Simulation summary

Within r²SCAN+rVV10, Sr-doped monoclinic Hf0.5Zr0.5O2 (P21/c) with Sr on 3.12% of cation sites and charge-compensating vacancies on 1.56% of O sites (cell and ions relaxed to zero stress, single Zr16Hf15SrO63 SQS cell) is found to have an effective coordination number of strontium of 5.7, a mean bond distance of Sr to its bonded neighbours of 2.395 Å, an effective coordination number of hafnium of 6.6, a mean bond distance of Hf to its bonded neighbours of 2.124 Å, an effective coordination number of zirconium of 6.6 and a mean bond distance of Zr to its bonded neighbours of 2.139 Å.